First-principles data

Calculations on Cᵢ in cubic Ni₃Al (space group #221) (most stable position, C coordination: 6 Ni) with r2SCAN (remark: run without spin, though r2SCAN would give the crystal moments) yield a smallest ħω of the three localized C modes in a rigid host lattice of 86 meV, a second-lowest of the three local vibrational mode energies of C (host atoms fixed) of 86 meV and a vibrational quantum hν of C in a rigid host (stiffest of three modes) of 86 meV. Calculations on Cᵢ in tetragonal Ti₂N (space group #136) (another low-energy configuration, substitutional C on the N sublattice with the ejected N left off-lattice, C with 6 Ti and 1 N neighbors and 0.13 Å from the closest N site of the perfect crystal) with r2SCAN yield a smallest ħω of the three localized C modes in a rigid host lattice of 69 meV, a second-lowest of the three local vibrational mode energies of C (host atoms fixed) of 80 meV and a vibrational quantum hν of C in a rigid host (stiffest of three modes) of 82 meV. Calculations on C at a vacancy trap on the Si sublattice of orthorhombic Ni₂Si (space group #62) (C coordinated by 6 Ni) with r2SCAN yield a smallest ħω of the three localized C modes in a rigid host lattice of 41 meV, a second-lowest of the three local vibrational mode energies of C (host atoms fixed) of 51 meV and a vibrational quantum hν of C in a rigid host (stiffest of three modes) of 66 meV. With r2SCAN, we obtain for C trapped at a vacancy of Pt in PtAl2 (space group Fm-3m) (C next to 8 Al) a smallest ħω of the three localized C modes in a rigid host lattice of 24 meV, a second-lowest of the three local vibrational mode energies of C (host atoms fixed) of 24 meV and a vibrational quantum hν of C in a rigid host (stiffest of three modes) of 24 meV.